Calculated properties

At the HSE06 hybrid DFT level, Hf2N2Se [Immm] shows a computed energy band gap of 2.94 eV. According to r2SCAN meta-GGA, the neutral point defect Sn_i in AgSnBi [F-43m] (calculated in a cell of 24 atoms) has a largest atomic shift in the host crystal of 0.147 Å. According to DFT (PBEsol), MgScRh4 [F-43m] has a lattice constant a of 7.229 Å. At the DFT (PBEsol) level, the KSbF6 (0 0 1) surface [Fm-3m] (t_film = 9.0 Å) shows an average nearest-neighbour interatomic distance of 1.993 Å, a slab thickness between the outermost nuclei of 8.554 Å and a shortest interatomic distance d_min of 1.884 Å.